DFT results

- ZrMnCa2O6 (No. 14), temp. 600 K: r2SCAN+U frequency below which heat is carried (50%) 84 cm-1, frequency below which heat is carried (90%) 302 cm-1
- BaLaON (Pca21), at 300 K: r2SCAN meta-GGA frequency below which heat is carried (50%) 49 cm-1, frequency below which heat is carried (90%) 110 cm-1
- SnCdTl2S4 (No. 121), temp. 300 K: r2SCAN+rVV10 frequency below which heat is carried (50%) 79 cm-1, frequency below which heat is carried (90%) 143 cm-1
- HgBaO2 (No. 166), temp. 300 K: r2SCAN meta-GGA frequency below which heat is carried (50%) 31 cm-1, frequency below which heat is carried (90%) 86 cm-1
- GaLi5O4 (No. 61), temp. 600 K: r2SCAN meta-GGA frequency below which heat is carried (50%) 73 cm-1, frequency below which heat is carried (90%) 128 cm-1
- IrLaSr2O6 (No. 148), temp. 300 K: r2SCAN meta-GGA frequency below which heat is carried (50%) 56 cm-1, frequency below which heat is carried (90%) 269 cm-1
- TaNiBiO6 (No. 102), temp. 300 K: r2SCAN+U frequency below which heat is carried (50%) 61 cm-1, frequency below which heat is carried (90%) 181 cm-1
- Nb2O3 (No. 15), temp. 300 K: r2SCAN meta-GGA frequency below which heat is carried (50%) 95 cm-1, frequency below which heat is carried (90%) 201 cm-1
- half-Heusler SnRhTa, temp. 300 K: r2SCAN meta-GGA frequency below which heat is carried (50%) 71 cm-1, frequency below which heat is carried (90%) 151 cm-1
- Cu2ZnSnS4 (Pmn21), at 300 K: r2SCAN meta-GGA frequency below which heat is carried (50%) 39 cm-1, frequency below which heat is carried (90%) 73 cm-1
- MnGe2O6 (P42/mnm), at 300 K: r2SCAN+U frequency below which heat is carried (50%) 116 cm-1, frequency below which heat is carried (90%) 268 cm-1
- Dy2BaO4 (No. 62), temp. 600 K: r2SCAN meta-GGA frequency below which heat is carried (50%) 56 cm-1, frequency below which heat is carried (90%) 135 cm-1
- BiMgCa2Sb (No. 36), temp. 300 K: r2SCAN+rVV10 frequency below which heat is carried (50%) 31 cm-1, frequency below which heat is carried (90%) 110 cm-1
- VSe5 (No. 63), temp. 600 K: r2SCAN+rVV10 frequency below which heat is carried (50%) 53 cm-1, frequency below which heat is carried (90%) 117 cm-1
- ZrHfSi2O8 (No. 119), temp. 600 K: r2SCAN meta-GGA frequency below which heat is carried (50%) 89 cm-1, frequency below which heat is carried (90%) 334 cm-1
- GaLaBaO4 (No. 19), temp. 300 K: r2SCAN meta-GGA frequency below which heat is carried (50%) 44 cm-1, frequency below which heat is carried (90%) 157 cm-1
- Na2ZnS2 (Ibam), at 300 K: r2SCAN meta-GGA frequency below which heat is carried (50%) 41 cm-1, frequency below which heat is carried (90%) 167 cm-1
- Ag2Ta4O11 (R-3c), at 300 K: r2SCAN meta-GGA frequency below which heat is carried (50%) 88 cm-1, frequency below which heat is carried (90%) 417 cm-1
- scheelite-type WBaO4, temp. 300 K: r2SCAN meta-GGA frequency below which heat is carried (50%) 43 cm-1, frequency below which heat is carried (90%) 146 cm-1
- ErNaO2 (No. 166), temp. 300 K: r2SCAN meta-GGA frequency below which heat is carried (50%) 85 cm-1, frequency below which heat is carried (90%) 173 cm-1
- RhLaBa3O6 (No. 167), temp. 300 K: r2SCAN meta-GGA frequency below which heat is carried (50%) 56 cm-1, frequency below which heat is carried (90%) 163 cm-1
- BeP2O6 (No. 14), temp. 300 K: r2SCAN meta-GGA frequency below which heat is carried (50%) 86 cm-1, frequency below which heat is carried (90%) 400 cm-1
- NiFe2P2O8 (No. 14), temp. 600 K: r2SCAN+U frequency below which heat is carried (50%) 68 cm-1, frequency below which heat is carried (90%) 168 cm-1
- GdCsP4O12 (No. 14), temp. 600 K: r2SCAN meta-GGA frequency below which heat is carried (50%) 47 cm-1, frequency below which heat is carried (90%) 582 cm-1
- ZnCu2SiTe2Se2 (No. 5), temp. 300 K: r2SCAN meta-GGA frequency below which heat is carried (50%) 33 cm-1, frequency below which heat is carried (90%) 73 cm-1
- HgCd4Te5 (R3m), at 300 K: r2SCAN+rVV10 frequency below which heat is carried (50%) 29 cm-1, frequency below which heat is carried (90%) 72 cm-1
- Al12Mo (No. 204), temp. 300 K: r2SCAN meta-GGA frequency below which heat is carried (50%) 92 cm-1, frequency below which heat is carried (90%) 252 cm-1
- BaZnBe2B2O6F2 (No. 147), temp. 600 K: r2SCAN meta-GGA frequency below which heat is carried (50%) 95 cm-1, frequency below which heat is carried (90%) 632 cm-1
- Al4GaSb5 (No. 44), temp. 600 K: r2SCAN+rVV10 frequency below which heat is carried (50%) 38 cm-1, frequency below which heat is carried (90%) 90 cm-1
- BeCdS2 (No. 26), temp. 600 K: r2SCAN meta-GGA frequency below which heat is carried (50%) 43 cm-1, frequency below which heat is carried (90%) 180 cm-1
- CuNb(PO4)2 (P21/m), at 300 K: r2SCAN meta-GGA frequency below which heat is carried (50%) 54 cm-1, frequency below which heat is carried (90%) 198 cm-1
- hexagonal BaAl2O4 (P63), at 300 K: r2SCAN meta-GGA frequency below which heat is carried (50%) 237 cm-1, frequency below which heat is carried (90%) 546 cm-1